First-principles data

r2SCAN gives AlHg₂I₄In (space group P1) (+1.5% biaxial strain in the (001) plane) (remark: without LO-TO splitting) a highest Γ-point phonon frequency of 333 cm^-1. PBEsol gives AlCsH₄ (space group F4̄3m) (remark: without LO-TO splitting) a highest Γ-point phonon frequency of 1730 cm^-1.